Bi<sub>3</sub>SbSeTe<sub>5</sub> (Cm, no. 8) | PET-OMat-S+D3(BJ) (machine-learned potential) | Hill shear modulus 18.06 GPa | VRH-averaged elastic modulus E 46.46 GPa | Hill-averaged Poisson ratio 0.286 | longitudinal sound speed in the polycrystalline material 2.835 km s⁻¹ | shear sound speed (polycrystalline) 1.552 km s⁻¹ | Debye temperature from elastic constants 161.5 K
AlAs (Pa-3) | r2SCAN meta-GGA | Hill shear modulus 49.91 GPa | VRH-averaged elastic modulus E 122.2 GPa | C<sub>11</sub> 137.5 GPa | C<sub>12</sub> 41.83 GPa | C<sub>44</sub> 51.35 GPa [measured: AlAs (F-43m): shear modulus = 42.4 GPa, Young's modulus = 116 GPa]
wurtzite SiGe (P6<sub>3</sub>mc, no. 186) | GFN1-xTB (tight binding) | Hill shear modulus 37.79 GPa | VRH-averaged elastic modulus E 97.17 GPa | C<sub>11</sub> 132.4 GPa | C<sub>12</sub> 52.78 GPa | C<sub>13</sub> 39.90 GPa
Ba2AlTaO6 (Fm-3m), started as Fm-3m | DFT (PBEsol) | Hill shear modulus 104.6 GPa | VRH-averaged elastic modulus E 261.9 GPa | C<sub>11</sub> 275.1 GPa | C<sub>12</sub> 126.1 GPa | C<sub>44</sub> 131.4 GPa